Computed values

When a freestanding sheet of W3Te5Se is calculated with Stillinger-Weber (force field) (remark: doubtful: the cell and its end members may not have kept one structure), the ΔE_mix vs. isostructural 2D WTe2 and 2D WSe2 is 12.52 meV atom⁻¹.